DFT results

compound & symmetry & system & theory & E$_{surf}$ [J/m²] \\
\hline
Ti3NbIn2N2 & P3m1 & (01-11) surface & r2SCAN & 1.62 \\